1. WTa5 (Cmmm): PBEsol electron-phonon coupling constant λ 0.742, electrons' mean free path at 300 K 4.554 nm
2. MoBaF6 (R-3): HSE06 (remark: doubtful) calculated band gap 2.2 eV
3. SnZnSeTe (P63mc): vdW-DF volume 34 Å³ per atom
4. Zn6HfMg (P4/mmm): PET-OMat-S (machine-learned potential) (remark: without LO-TO splitting) highest zone-center phonon frequency 245 cm⁻¹
5. BiZn2SbO6 (R-3): TM calculated smallest direct gap 2.555 eV
6. SbAlB2P4 (Pm), using the GaAlB2P4 cell parameters: PBEsol lowest optical phonon at the zone centre (negative if imaginary) 53.84 cm⁻¹
7. NaSbO2 (C2/c): PBEsol (remark: without LO-TO splitting) highest zone-center phonon frequency 573 cm⁻¹
8. Pb3MgS4 (R-3m): LDA formation energy -0.9 eV per atom
9. Hf3TiCN3 (Amm2): rev-vdW-DF2 density of states within about 0.2 eV of the Fermi level 0.306 states/eV per atom
10. Mg5Se2Te3 (I-4m2): PET-OMAD-S (machine-learned potential) (remark: without LO-TO splitting) highest zone-center phonon frequency 291 cm⁻¹
11. NbTa3CN3 (P3m1): PET-OMat-S (machine-learned potential) lowest optical phonon at the zone centre (negative if imaginary) 90.99 cm⁻¹
12. Ca3Al2Te6 (R3): PBEsol elastic Debye temperature 127.9 K